Simulation summary

Lu2Hf3 (P21/m, #11) | r2SCAN | bulk modulus 79 GPa